Computed values

Q: What does harmonic transition-state theory on rev-vdW-DF2 give for the reaction MoCp(CO)2(NO)* → Mo(CO)2(NO)* + (Cp)* on Mo(321) precovered with 10.8 H per nm² (surface cell area 1.67 nm²) (remark: this method missed its lab check on clean surfaces' barriers; the barrier may be far too high, as the path may not begin at the reactant's lowest pose; only an estimate, as no saddle converged; may be too fast, as any rise to the separated fragments isn't counted)?
A: The common logarithm of the reaction probability per surface collision from the gas phase at 300 °C, layer blocking not included is 0.0.

Q: What does harmonic transition-state theory on optB88-vdW//rev-vdW-DF2 give for the conversion of adsorbed CH₃CH(CH₃)OH to adsorbed CH₃CH(CH₂)OH plus adsorbed hydrogen on Ru(0001) covered beforehand by 1.3 DMBD per nm² (1.59 nm² cell, dmbd: 2,3-dimethylbutadiene) (remark: the same calculation in rev-vdW-DF2 missed its lab check on clean surfaces' barriers; any barrier to entering the layer is left out; may be too fast, as any rise to the separated fragments isn't counted)?
A: The common logarithm of the reaction probability per surface collision from the gas phase at 300 °C, layer blocking not included is -3.2.